First-principles data

At the HSE06 level, Ga2AlB3N2P4 in Cm (biaxial ε∥ = -0.75%, (001) plane) shows a maximum distance from Al to its first-shell neighbors of 2.245 Å and a strain perpendicular to the (001) plane of 0.487 %. According to PBEsol, In3AlAs3Sb in Pmm2 (remark: without LO-TO splitting) has a top zone-centre optical mode of 322 1/cm. At the MACE-MPA-0 (machine-learned potential) level, Cs2LiAuF6 in I4/mmm shows a V/N of 19.5 Å^3/atom. According to MACE-MPA-0 (machine-learned potential), LiAuMoSe4 in I-4 has a V/N of 29.0 Å^3/atom.